First-principles data

formula; symmetry; system; functional; E_vac − E_F [eV]
NbAu(100); Cmme; slab thickness = 3.6 Å; GGA-PBEsol; 4.4